First-principles data

- NiBC3N3 (#74): r2SCAN formation energy from the elements 0.19 eV atom⁻¹
- disodium disilicate (Na2Si2O5) (#5): HSE06 formation energy from the elements -2.56 eV atom⁻¹ [lab value: Na2Si2O5 (SOL-A): formation enthalpy -2.8445 eV/atom (298 K)]